Computed values

With TASK, we obtain for AlMgZnSbO₆ (R3, No. 146) a mean electron effective mass of 0.40 m_e.